We ran PBE+D3(BJ) on LiOH (P4/nmm) ([100] axis strained by +1.5%, remaining dimensions unchanged) and found that its strain energy per atom is 0.182 meV per atom and its uniaxial normal stress (compression negative) is 1.155 GPa.

When ordered InSb0.75P0.25 (P-43m) (uniaxial strain ε = +1.5% along [110]) is calculated with GGA-PBEsol, the strain energy per atom is 1.295 meV per atom and the uniaxial normal stress (compression negative) is 0.873 GPa.

When Al4Cu3LiO8 (C2) (biaxially strained by -1% in the (010) plane) is calculated with SevenNet-l3i5 (machine-learned potential), the strain energy per atom is 1.444 meV per atom and the mean in-plane stress (negative in compression) is -1.986 GPa.

We ran r²SCAN+D3(BJ) on ordered W0.5Mo0.5SeTe (P-6m2) (biaxially strained by +0.5% in the (0001) plane) and found that its strain energy per atom is 0.614 meV per atom and its mean in-plane stress (negative in compression) is 0.947 GPa.